We ran rev-vdW-DF2 on ring-C5 adsorbed on Ru(0001) (ring-C5: a ring of bare carbon atoms) and found that its nearest surface Ru distance from adsorbate C is 2.09 Å and its length of the longest C-C bond within the adsorbed species is 1.51 Å.